Simulation summary

Crystal; System; Functional; Remark; Initial-state O 1s binding-energy shift (relative to its element's mean in the defect-free film) [eV]; Initial-state O 1s binding-energy shift (relative to the same atom without the defect) [eV]
a-In–Ga–Zn–O with cation ratio In:Ga:Zn = 2:3:1; "O atom (bonded to 2 In and 2 Ga; to 1 In and 2 Ga without the defect; 3.60 Å from the defect) at interstitial H (charge +1; as a hydroxyl; nearest metals Ga at 2.5 Å, Ga at 2.6 Å, Ga at 2.6 Å, Zn at 2.7 Å and In at 2.8 Å)"; DFT (r2SCAN); "not checked against measurements; a learned potential made the glass; without the cell's charged background, about 0.2 eV higher per unit of positive charge; with the core hole its sign may differ"; 0.34; 0.40